crystal	case	functional	remark	A_iso(⁶⁹Ga) [MHz]	Ga-69 dipolar hyperfine constant A_dip (A∥ = A_iso + 2A_dip) [MHz]
gallium nitride	Mg–Li defect pair (Mg_{Ga}–Li_{Ga}), charge -1, spin 1, about Cs symmetry, nucleus: Ga with 4 N at 1.95 Å, 5.99 Å from the atom with the most spin	DD-PBE0 on HSE06 geometries	the isotropic part lacks core polarization	-6.06	0.26